Simulation summary

According to DFT (r2SCAN), the (100) surface of FeGa [Pnma, orthorhombic] has a fluorine adsorption energy calculated with the r²SCAN functional of -1.01 eV.

According to DFT (r2SCAN), the (001) surface of ScMn2Fe4Sn6 [Cmmm, orthorhombic] (slab: large) has a fluorine adsorption energy calculated with the r²SCAN functional of -1.04 eV.

According to DFT (r2SCAN), the (0001) surface of PdHf8As4Te8 [R-3m, rhombohedral] (slab: large) has a fluorine adsorption energy calculated with the r²SCAN functional of 0.82 eV.

At the DFT (r2SCAN) level, the (001) surface of Sc15Zr21B4C36 [P4mm, tetragonal] (slab: large) shows a fluorine adsorption energy calculated with the r²SCAN functional of -0.74 eV.